{"formula": "SiBr(CH3)3 on the (110) surface of molybdenum", "xc": "optB88-vdW//rev-vdW-DF2", "remark": "the same calculation in rev-vdW-DF2 missed its lab check on binding energies", "harmonic free energy of adsorption at 10 Pa (200 °C) [eV]": 0.32, "harmonic free energy of adsorption at 10 Pa (300 °C) [eV]": 0.56, "harmonic free energy of adsorption at 10 Pa (400 °C) [eV]": 0.79}
{"formula": "CO2 on the (0001) surface of ruthenium", "xc": "r2SCAN+rVV10//rev-vdW-DF2", "remark": "the same calculation in rev-vdW-DF2 missed its lab check on binding energies", "harmonic free energy of adsorption at 10 Pa (200 °C) [eV]": 0.40, "harmonic free energy of adsorption at 10 Pa (300 °C) [eV]": 0.64, "harmonic free energy of adsorption at 10 Pa (400 °C) [eV]": 0.88}
{"formula": "C2H2 adsorbed on tetragonal MoSi2(110) with mixed Mo/Si termination", "xc": "RPBE//rev-vdW-DF2", "remark": "the same calculation in rev-vdW-DF2 missed its lab check on binding energies", "harmonic free energy of adsorption at 10 Pa (200 °C) [eV]": -1.10, "harmonic free energy of adsorption at 10 Pa (300 °C) [eV]": -0.83, "harmonic free energy of adsorption at 10 Pa (400 °C) [eV]": -0.57}